According to LAK on r2SCAN geometries, Zn₂SnO₄ (P₄₁₂₂) with 3.12% Cl substitution for O (1.5×10²¹ cm⁻³) (ordered neutral dopants, site coordinated by 3 Zn + 1 Sn, undoped-host r2SCAN lattice, point symmetry 1, no SOC) (remark: the same calculation in HSE06 missed its lab check) has an EF relative to the VB edge of 3.666 eV, an optical band gap widening of 1.398 eV, an electron conductivity effective mass of 0.474 m₀ and a bare plasma frequency ωp of 2.12 eV.

According to r2SCAN meta-GGA, an O atom (bonded to 1 In and 3 Zn; 3.81 Å from the defect) at interstitial H (charge -1; as a hydroxyl; nearest metals Zn at 2.5 Å, In at 2.8 Å, Zn at 2.9 Å, Zn at 3.1 Å and In at 3.1 Å) in amorphous InZnO_x (In/Zn = 1/2) (remark: not checked against measurements; a learned potential made the glass; it may ionize in a larger cell; metals trap two of the electrons, and in HSE06 such forms are almost never as stable as charge +1; without the cell's charged background, about 0.2 eV higher per unit of positive charge; with the core hole its sign may differ) has an initial-state ΔBE(O 1s) vs. the O mean in the defect-free film of -0.39 eV and an initial-state chemical shift of the O 1s XPS binding energy from the same atom's defect-free value of 0.05 eV.

According to RPBE//rev-vdW-DF2, SiH₃SiH₂ adsorbed on the I-precovered Si-terminated C54-TiSi₂(111) surface (5.9 I/nm²) (slab area 1.36 × 10⁻¹⁴ cm² per cell) (remark: the same calculation in rev-vdW-DF2 missed its lab check on clean surfaces; the layer rearranges into a higher form than its reference, and a lower one may exist; the layer has a lower arrangement that the search missed) has an energy of formation from SiH₄(g) and H₂(g) of 0.84 eV and a weakening of adsorption relative to the clean surface (positive if weaker) of 0.72 eV.

According to rev-vdW-DF2, the band of the bend of OH bonded to Si (mixed with the motion of the slab's own bonds; Si-O stretch of OH bonded to Si; one mode per cell) at the reacting site before the step O-H* + SiMe3(OEt) → O-SiMe3* + EtOH on amorphous SiO₂ surface model (OH coverage = 4.1 nm⁻²) (computational cell 1.5 nm² in area) (remark: not checked against measurements; one small patch, and a learned potential made the glass; less sure, as it couples to atoms that were held) has an IR intensity per cell with the field normal to the surface of 72 km/mol.

At the RPBE//r2SCAN+rVV10 level, the reaction HCl(g) → Cl(surface) + 1/2 H2(g) on palladium (100) surface, bare before adsorption, with 9.9 × 10¹⁴ Cl atoms/cm² adsorbed (periodic surface cell, 1.21 nm² in area) (remark: r2SCAN+rVV10 missed its lab check; its electronic state is in doubt; r2SCAN+rVV10's magnetism here may be an artefact) shows an average ΔE of reaction over the coverage range from zero to the present coverage of 0.12 eV.

At the HSE06 ΔSCF on r2SCAN+rVV10 geometries level, a C atom (bonded to H and 2 C; C-C 1.38 to 1.41 Å) of intact adsorbed Pt(MeCp)Me3 on bare GaAs(110) (coverage 0.74 per nm²) (remark: not checked against measurements; partly dissociated, with a bond stretched by over 18%) shows a core-level C 1s binding-energy shift (relative to C bonded to H, 2 C and Pt in gaseous Pt(MeCp)Me3, 1.43, 1.43 and 2.33 Å from its heavy neighbours) of -1.21 eV.

At the HSE06 hybrid DFT level, a nearest-neighbor As_N–Li_Ga pair in GaN (charge +1, spin 1/2, about C1 symmetry, nucleus: Ga with 4 N at 1.90 to 1.97 Å, 3.22 Å from the atom with the most spin) (remark: a lower, rearranged state exists; the isotropic part lacks core polarization) shows an A_iso(⁶⁹Ga) of -23.5 MHz and an axial hyperfine coupling constant b of ⁶⁹Ga (with A∥ = a + 2b) of -0.56 MHz.

At the r2SCAN on HSE06 geometries level, Sr on Hf's site in monoclinic HfO2 in P21/c (charge -1, spin 1/2, about C1 symmetry, nucleus: Hf with 7 O at 2.04 to 2.23 Å, 6.77 Å from the atom with the most spin) (remark: this charge is never the stable one; the isotropic part lacks core polarization) shows a ¹⁷⁷Hf isotropic hyperfine parameter a_iso of 2.63 MHz and an axial part (A∥ − A_iso)/2 of the ¹⁷⁷Hf hyperfine tensor of 0.32 MHz.

According to harmonic transition-state theory on optB88-vdW//rev-vdW-DF2, the reaction MoI₂* + H* → MoI* + HI* on the Mo(111) surface (remark: the same calculation in rev-vdW-DF2 missed its lab check on barriers) has a log10 k_fwd (s⁻¹ per site, unit coverages) at 200 °C of -13.3, a log10 k_fwd (s⁻¹ per site, unit coverages) at 300 °C of -8.7, a log10 k_fwd (s⁻¹ per site, unit coverages) at 400 °C of -5.4 and a log10 of the reverse rate coefficient in s⁻¹ per surface site at 300 °C, for unit coverages of the reacting species of 12.2.

At the r2SCAN meta-GGA level, a Zn atom (bonded to 4 O; 3.98 Å from the defect) at an O vacancy (charge +2; the missing O was bonded to 3 Ga; nearest metals Ga at 1.9 Å, Ga at 1.9 Å, Ga at 2.1 Å, Ga at 3.2 Å and Zn at 3.5 Å) in amorphous GaZnO_x (Ga/Zn = 2/1) (remark: not checked against measurements; a learned potential made the glass; includes a lasting rearrangement of the glass; without the cell's charged background, about 0.2 eV higher per unit of positive charge; with the core hole its sign may differ) shows an initial-state ΔBE(Zn 1s) vs. the Zn mean in the defect-free film of 0.10 eV and an initial-state chemical shift of the Zn 1s XPS binding energy from the same atom's defect-free value of 0.31 eV.

According to r2SCAN with semicore states, an O atom (bonded to 3 In at 2.09 to 2.15 Å) in In-Ga-Zn oxide (amorphous, 3:1:1 metal atomic ratio) (non-defective cell, melt-quench realization 5) (remark: such values missed their lab check; a learned potential made the glass) has an electric quadrupole coupling constant C_Q of the O-17 nucleus of 4.72 MHz.

According to r2SCAN meta-GGA, S diffusion along the coincidence interface of Rh(111) with Ta-terminated WC-type TaN(0001) (matched at 16:13 surface cells, rotated by 13.9°, TaN strained by 1.5% and 1.5%) (remark: this method missed its lab check; an idealized interface; may depend on the cell's width) has a ΔE(S_Rh–V_Rh) vs. the lowest-energy S configuration there of 0.31 eV.

At the HSE06 on r2SCAN geometries level, an O atom (bonded to 3 In and 1 Zn; 2.83 Å from the defect) at interstitial H (charge -1; as a hydroxyl; nearest metals Zn at 2.5 Å, In at 2.5 Å, In at 2.7 Å, In at 2.8 Å and In at 3.0 Å) in In-Ga-Zn oxide (amorphous, 4:1:1 metal atomic ratio) (remark: such values missed their lab check; a learned potential made the glass; metals trap two of the electrons, and in HSE06 such forms are almost never as stable as charge +1; includes a lasting rearrangement of the glass; the sign means little, as η is near 1) shows an electric quadrupole coupling constant C_Q of the O-17 nucleus of 2.29 MHz.

According to DD-r2SCAN, interstitial indium diffusion in AlAs (path: the lowest for long-range travel, charge +1) (remark: a rival form or path lies close; not checked against measurements) has a lowest principal component of the activation elastic dipole tensor, transition state minus the orientation average of the ground state (positive if the crystal expands) of -4.1 eV, an intermediate principal component of the activation elastic dipole, saddle point minus orientation-averaged ground state (positive if it expands the crystal) of -2.5 eV and a max. principal value of the migration dipole tensor, transition state minus orientational average of the ground state (> 0 for expansion) of 5.6 eV.

At the DFT (PBEsol) level, HfC in Fm3̄m, no. 225 (tensile axis ∥ [111], all other σij = 0) (remark: past the first instability in r2SCAN) shows a true stress in tension at 32.5% strain of 83.5 GPa, a true stress in tension at 35% strain of 84.1 GPa, a true stress in tension at 37.5% strain of 83.7 GPa and a true stress in tension at 40% strain of 81.2 GPa.

At the LAK on r2SCAN geometries level, an O atom (bonded to 1 In and 3 Zn; 2.77 Å from the defect) at an O vacancy (charge 0; the missing O was bonded to 1 In and 2 Zn; nearest metals In at 1.2 Å, Zn at 1.8 Å, Zn at 1.8 Å, In at 3.4 Å and Zn at 3.5 Å) in amorphous InZnO_x (In/Zn = 1/1) (remark: such values missed their lab check; a learned potential made the glass) shows an electric quadrupole coupling constant C_Q of the O-17 nucleus of 1.33 MHz.

At the r2SCAN+rVV10 level, Si₂Cl₆* on rutile TiO₂(110) fluorinated with 5.2 on-top and 5.2 bridging F per nm² (0.87 intact molecules per nm²) (remark: the surface is metastable, as it has a lower form; at best metastable, as a reacted form is lower in r2SCAN+rVV10) shows a Bader net charge on the adsorbed molecule or its fragments of 0.05 e and an adsorption-induced vacuum level shift of -0.01 eV.

At the TASK on r2SCAN geometries level, F-43m SiGe containing 7.3×10²⁰ cm⁻³ of S_Si defects (3.12% of Si sites) (ordered alloy host, periodically repeated neutral impurities of -43m point symmetry, r2SCAN lattice of the dopant-free host, spin-orbit coupling not included) (remark: not checked against measurements; another form is close in energy, and other methods may prefer it; its carriers are neither clearly free nor bound) shows a theoretical mean in-gap impurity-band position ⟨EIB⟩ − E_VBM of 0.95 eV, a theoretical E_bottom(in-gap impurity band) − EV of 0.48 eV, a theoretical upper edge of the dopant-induced band in the gap with respect to the valence-band maximum of 1.12 eV, an occupancy of the in-gap impurity band of 96 %, a weight of the in-gap impurity states on the S site of 13 % and a contribution of the atoms neighboring S to the in-gap impurity band of 44 %.

At the PBE0-D3(BJ) on r2SCAN+rVV10 geometries level, the reaction B-O + H2 → B-H + H-O of one molecule with one B-O bond in borosilicate glass with an atomic ratio B:Si = 4:15 (modeled as Si₃₀B₈O₇₂) (local environment of one typical 1.36 Å bond: 3 O around the attacked B, 1 B and 1 Si around the departing O, with a 125° bond angle at the latter) (remark: the glass is a bond-switching model) shows a theoretical band gap at Γ of the host cell before the molecule is added of 8.24 eV and a theoretical Eg(Γ) of the cell in the reactant complex of 8.29 eV.

According to r2SCAN meta-GGA, a Ga atom (with a share of the trapped electrons; neighbours O at 1.87, 1.87 and 1.94 Å; nearest metal Ga at 2.39 Å; 1.63 Å from the defect) at an O vacancy with one H 2.2 Å away (charge -1; as H on metal; the missing O was bonded to 2 Ga and 1 Zn; the metals nearest to the vacant site are Ga at 1.6 Å, Ga at 1.7 Å, Zn at 2.4 Å, Ga at 3.0 Å and Ga at 3.1 Å) in amorphous Ga-Zn oxide (Ga:Zn = 5:1) (remark: such values missed their lab check; a learned potential made the glass; metals trap two of the electrons) has a ⁷¹Ga quadrupole coupling constant (C_Q) of -21.0 MHz and an EFG asymmetry parameter η of 0.85.

According to PBEsol ΔSCF on r2SCAN+rVV10 geometries, a surface W atom (bonded to 10 W, and to Ta of the adsorbate; 0.1 Å below the adsorbate-free surface's top heavy atom) beside intact adsorbed TaCl5 on bare W(110) (coverage 0.88 per nm²) (remark: its lab check passed, but had no case like this; partly dissociated, with a bond stretched by over 18%; at best metastable, as a reacted form is lower) has a W 4f7/2 core-level binding energy relative to EF (calibrated against one experimental peak) of 30.82 eV and an EB(W 4f7/2) − EB(substrate W 4f7/2) of -0.58 eV.

At the RPBE//r2SCAN+rVV10 level, a neutral Mg atom on Ga's site in clean (110)-oriented GaSb surface (slab model with a 1.58 nm² lateral cell) (remark: r2SCAN+rVV10 missed its lab check) shows an E_seg(6→surface), negative = favourable of -0.08 eV, a subsurface segregation energy from layer 6 to layer 2, negative if favored of -0.24 eV, a segregation energy from the sixth atomic layer to the third atomic layer, negative if favourable of 0.02 eV and a ΔE(6→4), negative when favorable of -0.01 eV.

According to r2SCAN meta-GGA, Sb migration by the vacancy mechanism in Ni2Al3 in P-3m1 (starting from Sb on Ni's site and a vacancy of Ni, whose lowest pair has Sb moved to Al's site) (remark: this method missed its lab check; may not be converged with the cell's size; an upper bound) has an extrinsic diffusion activation energy (fixed vacancy concentration) of 1.32 eV.

At the r2SCAN on HSE06 geometries level, a nearest-neighbor Mg_Si–P_Si pair in beta-Si₃N₄ (charge +1, spin 1, about C1 symmetry, nucleus: Si with 4 N at 1.72 to 1.74 Å, 3.54 Å from the atom with the most spin) shows an atomic spin population (Voronoi partitioning) of -0.002 electrons.